## GaAs (F-43m) at a substitutional Si doping level of 6.9×10²⁰ cm⁻³ (Ga-site dopant fraction x = 3.12%), periodic array of neutral dopants, at the undoped r2SCAN lattice, no spin-orbit coupling
r2SCAN meta-GGA results
remark: not checked against measurements; the sampled k-points may miss some valleys
Fermi energy measured from the bottom of the conduction band in the dopant-free host with as many added electrons and a uniform neutralizing background: 0.744 eV